Calculated properties

PET-MAD-S 1.6 (machine-learned potential) gives ordered Li0.5Na0.5AlSe2 (I-42m, #121) a ΔHf of -1.20 eV/atom.

DFT-PBEsol gives Ga2Al3O8 (C2/m) an average DOS within approximately ±0.4 eV of the Fermi level of 0.384 states/eV per atom.

DFT-HSE06 predicts that Ba2IrO4 (I4/mmm, #139) (biaxial ε∥ = -1%, (001) plane) has an average DOS within approximately ±0.2 eV of the Fermi level of 0.384 states/eV per atom, an energy difference ΔE with respect to the unstrained lattice of 3.190 meV atom⁻¹ and an avg. in-plane stress (+ = tension) of -3.411 GPa.

DFT-PBEsol gives W4Mo3 (R-3m, #166) (biaxial ε∥ = +1.2%, (0001) plane) a calculated electronic band gap of 0.00 eV.

SCAN gives Cr6FeCoB4 (Amm2, #38) (biaxial ε∥ = +1.6%, (001) plane) an average DOS within approximately ±0.4 eV of the Fermi level of 0.711 states/eV per atom.

MACE-MPA-0 (machine-learned potential) predicts that Sr2CaAl7 (P-4m2, #115) has a G_Hill of 22.82 GPa, a Hill-averaged Young's modulus of 58.27 GPa, an elastic stiffness coefficient c11 of 63.70 GPa, an elastic stiffness coefficient c12 of 32.27 GPa, an elastic stiffness coefficient c13 of 30.37 GPa and an elastic stiffness coefficient c33 of 78.91 GPa.

DFT-PBEsol predicts that ZrMn6GaPb5 (P-6m2, #187) (same cell size and shape as ZrMn6GaGe5) has a magnetization M of 0.85 μB per atom.

MACE-MPA-0 (machine-learned potential) predicts that Pb2HgSTeSe (Cm, #8) has a mean atomic volume of 29.5 Å3/atom.

DFT-r2SCAN predicts that Mg2Cd5Te7 (R3m, #160) has a mean atomic volume of 34.8 Å3/atom.

DFT-r2SCAN predicts that ordered Cd0.6Zn0.4S0.4Te0.6 (Imm2, #44) has a ΔHf of -0.65 eV/atom.

PET-OMat-S (machine-learned potential) gives ordered K0.5Na0.5TaO3 (Amm2, #38) a mean atomic volume of 12.8 Å3/atom.

DFT-HSE06 predicts that CsSnBr3 (P4/mbm, #127) has a calculated minimum direct band gap of 1.138 eV.

DFT-r2SCAN predicts that MgHg6Te7 (R3m, #160) has a ΔHf of -0.31 eV/atom.

DFT-HSE06 gives Bi2TeO6 (Cmce, #64) a calculated minimum direct band gap of 2.815 eV.

SevenNet-0+D3(BJ) (machine-learned potential) gives C5H10F6N2O4S2 (P21/c, #14) a ΔHf of -0.81 eV/atom.

DFT-PBEsol gives Zr3TiSe (Pm-3m, #221) a ΔHf of 0.03 eV/atom.